HSE06 predicts that TaKSiO5 (C2/c, no. 15) has a calculated direct band gap of 5.18 eV, a calculated fundamental gap including spin–orbit effects of 5.07 eV and a calculated min. direct gap (incl. SOC) of 5.13 eV.